| formula | system | theory | remark | result |
|---|---|---|---|---|
| Cl-terminated Si(111) | reaction H2(g) + Cl* → H* + HCl(g) (exchange with a surface group; the two bonds swap partners) at a surface Si atom, slab model with a 1.15 nm² lateral cell | HSE06-D3(BJ)//r2SCAN+rVV10 | not checked against measurements | ΔE_ads before reaction (negative if bound) -0.04 eV; energy of the separated products relative to the separated reactants 0.71 eV; energy change from separated reactants to products still adsorbed on the surface 0.52 eV; product desorption energy 0.19 eV |
| α-cristobalite SiO2(101) surface with 4.9 single silanols/nm² | etch step (*O)3SiF + NH3(g) → (*O)2SiF(NH2) + *OH (NH3 breaking the Si-O back bond), simulation box with 1.63 nm² in-plane area | HSE06-D3(BJ)//r2SCAN+rVV10 with a CCSD(T) cluster correction | not checked against measurements | energy of adsorption before reaction (negative = favourable) -0.78 eV; ΔE (separated reactants → product) 0.44 eV |
| otherwise H-covered Si(001)-2×1 | reaction Ga(CH3)3(g) → Ga(CH3)2* + CH3* (dissociative adsorption; Ga(CH3)2 goes to the Ge atom and CH3 to the Si atom) at neighbouring atoms of two dimers in one row (bare Si and bare Ge), 2.36 nm² cell | r2SCAN+rVV10 | not checked against measurements | ΔE_ads before reaction (negative if bound) -0.77 eV; reaction energy ΔE, separated reactants → product -2.86 eV |
| β-Si3N4(0001) surface with 6.0 NH2/nm² and 6.0 NH/nm² | reaction N-Zr(C5H5)(NMe2)2* + NH3 → N-Zr(C5H5)(NH2)(NMe2)* + HNMe2 (co-reactant's ligand exchange; following N-H* + ZrCp(NMe2)3 → N-Zr(C5H5)(NMe2)2* + HNMe2; the grafted Zr is bonded to one NH of the surface), slab model with a 1.50 nm² lateral cell | r2SCAN+rVV10 | not checked against measurements | ΔE_ads before reaction (negative if bound) -0.40 eV; energy of the separated products relative to the separated reactants 0.16 eV; E_rxn at the most stable site found (separated products vs. separated reactants) -0.07 eV; energy change from separated reactants to products still adsorbed on the surface 0.00 eV; product desorption energy 0.16 eV |